crystal	space group	functional	remark	result	experiment
NiRhCu	P21/m	DFT (r2SCAN)	-	shortest Cu–Cu distance 2.51 Å; nearest-neighbour bond length d(Ni–Cu) 2.54 Å; nearest-neighbour bond length d(Ni–Rh) 2.54 Å	-
LiYMgCl6	P-31c	hybrid DFT (HSE06)	-	calculated band gap 6.19 eV	-
CsCrSe3	P-1	r2SCAN+rVV10	-	hole effective mass at 16° from the a axis 1.4 mₑ; valence-band hole effective mass at an angle of 4° to c 8.6 mₑ; effective mass of holes at 2° to the ac-plane normal 32 mₑ	-
Hf2GeC	P63/mmc	DFT (r2SCAN)	metallic, and in good metals electrons carry most of the heat	bulk modulus divided by modulus of rigidity 1.60; longitudinal sound velocity 5.11 km/s; S-wave velocity VS 2.99 km/s; mean acoustic wave velocity 3.31 km/s; Debye temperature TD 393 K; minimum lattice thermal conductivity 0.98 W/(m K)	-
titanium molybdenum boride TiMoB2	Pmc21	DFT (r2SCAN)	-	product of resistivity and electron mean free path along the least favourable axis 34.3 ×10⁻¹⁶ Ω m²	-
La-Zn-Ga compound La3ZnGa	Fmmm	DFT (r2SCAN)	-	E_f -0.38 eV per atom	-
Na3HfF8	Cmcm	DFT (r2SCAN)	-	E_f -3.20 eV per atom	-
Ti-Fe-Ru-Ga compound TiFeRuGa	I-4m2	DFT (r2SCAN)	-	zz component of the Ti electric-field-gradient tensor in its principal axis system -0.37 ×10²¹ V/m²; (Vxx − Vyy)/Vzz at the Ti site 0.61; Ti NQCC (absolute value) 2.19 MHz; highest ν_NQR(Ti) 0.452 MHz; zz component of the Fe electric-field-gradient tensor in its principal axis system -4.96 ×10²¹ V/m²; (Vxx − Vyy)/Vzz at the Fe site 0.00	-
Sn4TeSeS2	P2/m	r2SCAN+rVV10	-	calculated band gap 0.00 eV	-
Sr2BN2I	P21/m	DFT (r2SCAN)	-	conduction-band density-of-states effective mass 0.37 mₑ; conduction-band effective DOS at 300 K 5.6e+18 cm^-3; spacing of the two lowest CBs 0.77 eV; hole mass 7.9 mₑ; mdh* 8.5 mₑ; valence-band effective DOS at 300 K 6.2e+20 cm^-3	-
C32H26CoF6N4O6	P-1	r2SCAN+rVV10	-	conduction-band density-of-states effective mass 2.6 mₑ; conduction-band effective DOS at 300 K 1e+20 cm^-3; energy of the next same-spin conduction band above the lowest conduction band 0.15 eV; separation between Ec↑ and Ec↓ 0.06 eV; hole mass 20 mₑ; mdh* 5.2 mₑ	-
holmium tantalum oxide Ho3TaO7	C2221	hybrid DFT (HSE06)	4f levels left out	calculated lowest direct bandgap 5.35 eV; calculated band gap in the presence of spin-orbit coupling 5.02 eV; calculated SOC-corrected minimum direct gap 5.25 eV	-
Sr-Ir-In compound SrIrIn	Pnma	DFT (r2SCAN)	-	Im ε_inter at ħω = 0.5 eV 36; Im ε_inter at ħω = 0.75 eV 35; Im ε_inter at ħω = 1 eV 30; Im ε_inter at ħω = 1.25 eV 24; Im ε_inter at ħω = 1.5 eV 22; Im ε_inter at ħω = 2 eV 23	-
plutonium zirconium fluoride PuZrF7	P21	r2SCAN+U	-	calculated band gap 1.92 eV	-
Y2GeAt2	R-3m	r2SCAN+rVV10 shifted to the HSE06 gap	-	refractive index in the long-wavelength limit 3.28; electronic dielectric constant 10.8; index of refraction at 589 nm 2.75; Δn(λ → ∞) 0.588; birefringence value (Δn) at λ = 589 nm 0.804; threshold energy for direct absorption of 1 per micrometer 1.05 eV	-
potassium silver fluoride K6AgF12	R-3	DFT (r2SCAN)	-	valence-band effective DOS at 300 K 1.6e+21 cm^-3; VB1–VB2 splitting in the spin channel of the VBM 0.00 eV; absolute energy difference between the majority- and minority-spin VBMs 0.98 eV	-
lithium strontium bismuth sulfide LiSrBiS3	P21/m	DFT (r2SCAN)	-	number of 6s electrons per bismuth atom in filled states 2.0; centroid of the occupied Bi 6s PDOS (E_VBM = 0) -9.65 eV; number of 6p electrons per bismuth atom in filled states 2.1; number of 3p electrons per sulfur atom in filled states 5.1; centroid of the occupied S 3p PDOS (E_VBM = 0) -1.74 eV	-
HfRh3Zn2	P-3m1	DFT (r2SCAN)	-	plasma frequency ωp 4.07 eV; √⟨v_F²⟩ 5.62 ×10⁵ m/s; resistivity–mean free path product (ρλ) 18.1 ×10⁻¹⁶ Ω m²; ωp,min 3.55 eV; Drude plasma energy (maximum over directions) 4.31 eV; resistivity–mean free path product along the best axis 16.4 ×10⁻¹⁶ Ω m²	-
sodium cobalt oxide Na4CoO3	Cc	r2SCAN+U	-	G 22.0 GPa; E-modulus 57.9 GPa; Poisson coefficient 0.31; mass density 2.85 g/cc; inverse volume compressibility 51.0 GPa; AU 0.42	-
Ta-Nb-Au compound TaNb2Au	Cmmm	DFT (r2SCAN)	-	absorption cross section per particle volume (C_abs/V) for a small sphere immersed in water, 400 to 700 nm 14 μm²/μm³; absorption cross section per particle volume (C_abs/V) for a small sphere immersed in water, 700 to 1350 nm 3.4 μm²/μm³	-
V-W-Mo compound V2W4Mo3	P-3m1	DFT (r2SCAN)	-	R(450 nm) 56 %; R(550 nm) 56 %; R(633 nm) 59 %; R(650 nm) 60 %	-
Co2GeO4	R-3m	r2SCAN+U	-	number of 3d electrons per cobalt atom in filled states 7.2; centroid of the occupied Co 3d PDOS (E_VBM = 0) -2.75 eV; number of 4s electrons per germanium atom in filled states 0.6; centroid of the occupied Ge 4s PDOS (E_VBM = 0) -8.44 eV; number of 4p electrons per germanium atom in filled states 1.0; centroid of the occupied Ge 4p PDOS (E_VBM = 0) -5.39 eV	-
Li4SrIn8	I4/mmm	DFT (r2SCAN)	-	average Bader volume of Li 3.8 Å3; average Bader volume of Sr 21.3 Å3; average Bader volume of In 32.3 Å3	-
Cu2AsO5	Cmcm	DFT (r2SCAN)	-	conduction-band density-of-states effective mass 5.4 mₑ; conduction-band effective DOS at 300 K 3.1e+20 cm^-3; energy of the next same-spin conduction band above the lowest conduction band 0.00 eV; hole mass 7.4 mₑ; mdh* 12 mₑ; valence-band effective DOS at 300 K 1e+21 cm^-3	-
BaNdZn3GaO7	P63mc	hybrid DFT (HSE06)	4f levels left out	calculated lowest direct bandgap 3.92 eV	-
La2Pd6B	R-3m	DFT (r2SCAN)	-	5d-projected local density of states at the Fermi level per eV per lanthanum atom 0.18; 4f-projected local density of states at the Fermi level per eV per lanthanum atom 0.037; 4d-projected local density of states at the Fermi level per eV per palladium atom 0.13; 2p-projected local density of states at the Fermi level per eV per boron atom 0.53	-
plutonium technetium hydride Pu2TcH6	Fm-3m	hybrid DFT (HSE06)	-	calculated Eg (one spin channel) 3.08 eV	-
Sr-Mg-Ga-Al compound SrMgGa2Al	I-4m2	DFT (r2SCAN)	-	plasma frequency ωp 4.39 eV; √⟨v_F²⟩ 8.30 ×10⁵ m/s; resistivity–mean free path product (ρλ) 21.9 ×10⁻¹⁶ Ω m²; ωp,min 3.22 eV; Drude plasma energy (maximum over directions) 4.87 eV; resistivity–mean free path product along the best axis 18.2 ×10⁻¹⁶ Ω m²	-
Ag2SiS3	Cc	DFT (r2SCAN)	-	G 13.9 GPa; E-modulus 38.6 GPa; Poisson coefficient 0.39; mass density 4.44 g/cc; inverse volume compressibility 56.1 GPa; AU 1.6	Ag2SiS3 (monoclinic, P21/c): density = 4.3988 g/cm³ (calculated from X-ray cell)
rubidium cerium protactinium sulfide Rb2CePaS4	P2/m	r2SCAN+rVV10	-	total magnetic moment per atom 0.00 μ_B/atom	-
Mg-Zn-Al compound Mg6Zn2Al	Immm	DFT (r2SCAN)	-	Im ε_inter at ħω = 0.5 eV 141; Im ε_inter at ħω = 0.75 eV 99; Im ε_inter at ħω = 1 eV 73; Im ε_inter at ħω = 1.25 eV 52; Im ε_inter at ħω = 1.5 eV 41; Im ε_inter at ħω = 2 eV 18	-
cubic VCsF3	-	r2SCAN+U	-	total magnetic moment per atom 0.00 μ_B/atom	-